Simulation summary

1. cubic Fe1 Ga6 Ge6 Tb4 in Im-3m, no. 229: r²SCAN (remark: 4f moments left out) log-log slope of magnetic moment versus volume 1.75, bulk modulus of elasticity 82.6 GPa
2. monoclinic C14H17BrN2 in P2_1, no. 4: r²SCAN+rVV10 energy separation between the two highest valence bands 0.09 eV
3. tetragonal Fe1 Mn1 V2 in P4/mmm, no. 123: r²SCAN CIELAB lightness 75, a* 1, colour coordinate b* -3, C* 4
4. tetragonal Cl5 Fr2 Nb1 O1 in I4mm, no. 107: r²SCAN+rVV10 shifted to the HSE06 gap refractive index in the long-wavelength limit 1.82, optical dielectric constant 3.30, n(589 nm) 1.86, long-wavelength birefringence 0.025, refractive-index anisotropy at 589 nm 0.044, constringence 24
5. Ba3Pt7Sn2 in R-3m: r²SCAN atomic volume 22 Å^3/atom
6. Ca3Pd2Ag in P4/mmm: r²SCAN first-neighbor distance r(Ca–Pd) 3.03 Å, first-neighbor distance r(Ca–Ag) 3.18 Å
7. C20H12O5W in P-1: r²SCAN+rVV10 average Bader volume per W atom 13.0 Å³, average Bader volume per H atom 6.7 Å³, average Bader volume per C atom 11.0 Å³, average Bader volume per O atom 18.8 Å³
8. monoclinic La2 Mg2 Ru1 in C2/c, no. 15: r²SCAN atomic volume 27 Å^3/atom
9. rhombohedral Ca1 I8 Pb3 in R-3m, no. 166: r²SCAN+rVV10 per-atom electron population of the occupied Pb(6s) states 2.0, barycentre of the filled part of the Pb 6s band referenced to the valence band edge Ev -6.87 eV, per-atom electron population of the occupied Pb(6p) states 1.6, per-atom electron population of the occupied I(5p) states 5.4, barycentre of the filled part of the I 5p band referenced to the valence band edge Ev -1.58 eV
10. Li3Nd2(BO3)3 in P21/c: r²SCAN shifted to the HSE06 gap refractive index in the long-wavelength limit 1.77, optical dielectric constant 3.12, n(589 nm) 1.79, long-wavelength birefringence 0.071, refractive-index anisotropy at 589 nm 0.075, constringence 59
11. orthorhombic Bi3 In3 La2 in Pmmm, no. 47: r²SCAN+rVV10 DOS at EF with SOC 0.46 per eV per atom
12. tetragonal Ba2 Cl1 H1 I2 in P-4m2, no. 115: r²SCAN+SOC valence-band spin splitting 28 meV, spin-splitting parameter α of the valence band 0.18 eV Å, conduction-band spin splitting 0.00 meV, linear spin-splitting coefficient of the conduction band 0.06 eV Å
13. In4Sn2Bi in R-3m: r²SCAN mass density 7.77 g/cm^3
14. BiRhF6 in R-3: HSE calculated band-gap energy 3.7 eV
15. monoclinic Br6 Cd1 Rb2 Tl2 in C2/m, no. 12: r²SCAN+rVV10 calculated band-gap energy 3.3 eV
16. GaTaVO6 in P42nm: r²SCAN+U band-gap shift per unit pressure 0.6 meV/GPa, calculated V(dE_g/dV) -0.14 eV, calculated rate of change of the minimum vertical gap with the natural logarithm of volume -0.14 eV, log-log slope of magnetic moment versus volume 0.50, bulk modulus of elasticity 243 GPa
17. triclinic La5 Ni1 O16 Re3 in P-1, no. 2: r²SCAN+U per-atom electron population of the occupied Re(5d) states 4.3, barycentre of the filled part of the Re 5d band referenced to the valence band edge Ev -5.45 eV, per-atom electron population of the occupied O(2p) states 4.8, barycentre of the filled part of the O 2p band referenced to the valence band edge Ev -4.56 eV
18. orthorhombic Al1 Ti2 V1 in Cmcm, no. 63: r²SCAN+SOC anisotropy constant K 0.021 MJ/m³, magnetocrystalline energy 0.0085 meV per magnetic atom, anisotropy field Ba 0.16 T, κ (magnetic hardness) 0.48, theoretical maximum energy product 23 kJ/m³, magnetic polarization J (spin only) 0.34 T
19. orthorhombic Ir1 La1 Mg2 in Cmcm, no. 63: r²SCAN per-atom electron population of the occupied La(5d) states 2.6, centroid of the occupied La 5d PDOS (EF = 0) -2.17 eV, per-atom electron population of the occupied La(4f) states 0.2, centroid of the occupied La 4f PDOS (EF = 0) -1.60 eV, per-atom electron population of the occupied Ir(5d) states 8.5, centroid of the occupied Ir 5d PDOS (EF = 0) -2.33 eV
20. tetragonal Li1 O4 Pr1 Ti1 in P4/nmm, no. 129: r²SCAN energy separation between the two highest valence bands 0.00 eV
21. cubic Cs2 O6 Pu1 Y1 in Fm-3m, no. 225: r²SCAN splitting between the top valence band and the next same-spin band 0.00 eV
22. tetragonal As2 Cr1 Ni7 Te2 in I4/mmm, no. 139: r²SCAN first-neighbor distance r(Ni–As) 2.31 Å, first-neighbor distance r(Cr–Ni) 2.51 Å, NN Ni–Ni separation 2.51 Å, first-neighbor distance r(Ni–Te) 2.57 Å
23. orthorhombic Ag1 Au1 Zr1 in Imm2, no. 44: r²SCAN volume-normalised absorption cross-section of a small spherical particle in water over 400–700 nm 16 μm²/μm³, volume-normalised absorption cross-section of a small spherical particle in water over 700–1350 nm 4.8 μm²/μm³
24. tetragonal Hf2 Ru1 Ti1 in P4/mmm, no. 123: r²SCAN DOS at EF with SOC 0.92 per eV per atom, cohesive energy Ec including the spin-orbit interaction 6.09 eV/atom
25. tetragonal Hf1 Ni15 Zn4 in P4/mmm, no. 123: r²SCAN (ρλ)_max (worst transport axis) 36.8 ×10⁻¹⁶ Ω m², spin polarization of the current 23 %
26. cubic C3 Cs1 N3 Re1 in Fm-3m, no. 225: r²SCAN DOS at EF with SOC 0.20 per eV per atom
27. Ba3Sr6Ir in Cmcm, 193Ir Mössbauer spectrum: r²SCAN Ir IS vs. Ir metal 2.87 mm/s
28. trigonal Cu2 Zn7 in P-31m, no. 162: r²SCAN volume-normalised absorption cross-section of a small spherical particle in water over 400–700 nm 8.5 μm²/μm³, volume-normalised absorption cross-section of a small spherical particle in water over 700–1350 nm 2.0 μm²/μm³
29. tetragonal Co1 Fe3 in I4/mmm, no. 139: r²SCAN ΔEf -0.1 eV/atom
30. tetragonal Mg1 Pd1 in P4/mmm, no. 123: r²SCAN (ρλ)_max (worst transport axis) 13.8 ×10⁻¹⁶ Ω m²
31. LaYGe3 in Cmcm: r²SCAN interband ε2 at 0.5 eV 57, interband ε2 at 0.75 eV 39, interband ε2 at 1 eV 35, interband ε2 at 1.25 eV 35, interband ε2 at 1.5 eV 25, interband ε2 at 2 eV 16
32. orthorhombic B6 Ti5 in Cmmm, no. 65: r²SCAN bulk modulus K 226 GPa